Simulation summary

With vdW-DF-C09, we obtain for Sc$_{2}$BiSbS$_{4}$ (#5) (remark: doubtful: the cell and its end members may not have kept one structure) a ΔH$_{mix}$ relative to ScBiS$_{2}$ (C2/c) and ScSbS$_{2}$ (C2/c) of -0.658 meV per atom.